First-principles data

1. (1 1 0)-oriented HgZnTe₂ surface (I4̄2d, no. 122), d_slab = 6.7 Å: SevenNet-0 (machine-learned potential) surface energy σ 0.16 J m⁻²
2. K₂Ag₂TiSe₄ (C222, no. 21), neutral V_{Ti}, 36-site supercell, all Δμ = 0 relative to the elemental phases: r²SCAN+rVV10 (remark: doubtful: it includes the strain energy of another functional's geometry) E_f 7.12 eV
3. (1 1 0)-oriented MgHfZrAg surface (P4mm, no. 99), d_slab = 11.1 Å: r²SCAN+SOC work function Φ 3.80 eV
4. Cs2NaFeCl6 double perovskite (Fm-3m), (110) surface, 10.9 Å film: SevenNet-0 (machine-learned potential) surface energy σ 0.18 J m⁻²
5. ScOF (Pnma), S substituting for O, 1 in 16: HSE06 calculated largest energy gap near the Fermi level 5.644 eV, calculated energy gap between occupied and unoccupied states 5.644 eV
6. Li2BaAs2 (I4/mmm), (100) surface, 13.5 Å film: HSE03 calculated band gap 0.76 eV
7. BaYCu2Ge2 (P-3m1), neutral Cu-on-Ge antisite, 24-atom cell: mBEEF density of states within about 0.4 eV of the Fermi energy 0.433 states/eV per atom
8. SnGe₂Si₂C (Cm, no. 8): N12 reflectivity at 589 nm 41.57 %, n(589 nm) 4.310, imaginary part of the refractive index at 589 nm 1.144, n(193 nm) 1.022, imaginary part of the refractive index at 193 nm 2.663
9. (0 1 0)-oriented BiSO₃F surface (P2₁/m, no. 11), d_slab = 7.1 Å: PBEsol average nearest-neighbor distance ⟨dNN⟩ 1.775 Å, z_max − z_min of the slab's atomic positions 5.560 Å, shortest interatomic contact 1.509 Å
10. NaLaSe₂ (R3̄m, no. 166), neutral V_{La}, 52-site supercell, all Δμ = 0 relative to the elemental phases: HSE06 (remark: doubtful: it includes the strain energy of another functional's geometry) E_f 10.00 eV
11. ZrSnS₄ (Pmn2₁, no. 31), nanosheet, 2 ML: HSE12s IP 7.35 eV
12. YAu4Sn (P4/mmm): r²SCAN+SOC density of states within about 0.2 eV of the Fermi energy 0.349 states/eV per atom
13. Zr₃O (P6₃22, no. 182), Pd_{Zr}, substituted fraction x = 1/18: TM (remark: doubtful: it includes the strain energy of another functional's geometry) substitution energy 0.78 eV
14. Sc5Te3 (P63/mcm), Zr substituting for Sc (8-fold site), 10% Zr: AM05 density of states within about 0.4 eV of the Fermi energy 0.848 states/eV per atom
15. Ru₃PtAl₄ (R3̄m, no. 166), neutral Al_{Ru} (14-fold site), 32-atom host supercell: r2SCAN avg. 1NN radial relaxation around the defect (+ outward, − inward) 0.025 Å, maximum change in position of a host atom 0.195 Å
16. (1 0 0)-oriented RbNaSe surface (P4/nmm, no. 129), d_slab = 9.6 Å: MGGAC IP 3.89 eV